Q: What does r²SCAN give for Y3Rh5B2 (P4/mbm)?
A: The 4d-projected electron count per Y site in the occupied bands is 2.0, the band center ε_4d − E_F of occupied Y states is -2.57 eV, the 4d-projected electron count per Rh site in the occupied bands is 8.3, the band center ε_4d − E_F of occupied Rh states is -2.81 eV, the 2p-projected electron count per B site in the occupied bands is 2.4 and the band center ε_2p − E_F of occupied B states is -4.06 eV.

Task: estimate the r²SCAN result for MgPd4Sn5 (C2/m).
Answer: colour parameter L* 84, a* value -1, colour coordinate b* 5 and colour coordinate C* (CIELAB) 5